First-principles data

Crystal & Space group & System & Functional & Remark & Result \\
\hline
TaCo$_2$Cu & Fm-3m, no. 225 & substitutional Sc impurity at the Ta site (ScTa), sublattice concentration 1/8 & PBEsol & doubtful: the average over energy may be far from the value at the Fermi level itself, and can even change the other way & DOS within ~0.4 eV of E$_F$ 0.748 states/eV per atom \\
CaMg$_2$LaAg$_4$ & R-3m, no. 166 & neutral Mg antisite on the La site (MgLa), supercell of 32 atoms & r2SCAN+D4 & - & DOS within ~0.4 eV of E$_F$ 0.507 states/eV per atom \\
PtNi$_5$Al$_6$ & Cmmm, no. 65 & - & r2SCAN+rVV10 & - & DOS within ~0.4 eV of E$_F$ 0.417 states/eV per atom \\
L10 VRh & - & substitutional Cd impurity at the Rh site (Cd$_{Rh}$), sublattice concentration 1/16 & HSE06 & - & DOS within ~0.4 eV of E$_F$ 0.628 states/eV per atom \\
CaRh$_2$P$_2$ & I4/mmm, no. 139 & substitutional As impurity at the P site (AsP), 25% As doping & r2SCAN & - & DOS within ~0.4 eV of E$_F$ 0.539 states/eV per atom \\
Nb3Mo & Fm-3m & V substituting for Mo, 1 in 8 & PBEsol & - & DOS within ~0.4 eV of E$_F$ 1.123 states/eV per atom \\
Ca3Mg4 & P63/m & neutral Ca interstitial, 28-atom cell & r2SCAN & - & DOS within ~0.4 eV of E$_F$ 0.709 states/eV per atom \\
Zr$_3$PAs & Cmcm, no. 63 & - & r2SCAN & - & DOS within ~0.4 eV of E$_F$ 0.557 states/eV per atom \\
Zr$_4$C$_2$SbAs & P-6m2, no. 187 & substitutional Pb impurity at the As site (PbAs), sublattice concentration 1/4 & r2SCAN-L & - & DOS within ~0.4 eV of E$_F$ 0.475 states/eV per atom \\
Ba$_3$Cu$_3$Si$_2$ & R-3m, no. 166 & neutral vacancy on the Ba sublattice (VBa) (18-fold site), supercell of 32 atoms & r2SCAN & - & DOS within ~0.4 eV of E$_F$ 0.326 states/eV per atom \\
Rh$_4$Cu$_2$Ag$_3$ & Immm, no. 71 & - & SOGGA & - & DOS within ~0.4 eV of E$_F$ 1.233 states/eV per atom \\
Fe$_2$Pd$_3$Ni$_7$ & Cmmm, no. 65 & - & PBEsol & - & DOS within ~0.4 eV of E$_F$ 1.087 states/eV per atom; spin polarization near the Fermi level -60.95 %; maximum zone-centre vibrational frequency of the computational cell 289.8 1/cm; highest spin magnetic moment among all atomic sites 3.016 μ_B; Fe$_5$Ni$_7$–Pd$_5$Ni$_7$ mixing energy (Cmmm endmembers as reference) -37.17 meV atom⁻¹ \\
Hf$_3$InN & Cmcm, no. 63 & - & r2SCAN+D3(BJ)-ATM & - & DOS within ~0.4 eV of E$_F$ 0.462 states/eV per atom \\
TaMn$_2$Ge & P4/mmm, no. 123 & substitutional Ga impurity at the Ge site (GaGe), 25% Ga doping & r2SCAN & - & DOS within ~0.4 eV of E$_F$ 0.432 states/eV per atom; spin polarization near the Fermi level -69.62 %; total spin moment m$_s$ of the cell 4.901 μ_B; highest spin magnetic moment among all atomic sites 0.830 μ_B \\
YPdGa$_2$ & Cmcm, no. 63 & neutral vacancy on the Pd sublattice (VPd), supercell of 32 atoms & r2SCAN & - & DOS within ~0.4 eV of E$_F$ 0.410 states/eV per atom \\
SrCu2Si2 & I4/mmm & Ag substituting for Cu, 1 in 10 & PBEsol & - & DOS within ~0.4 eV of E$_F$ 0.330 states/eV per atom \\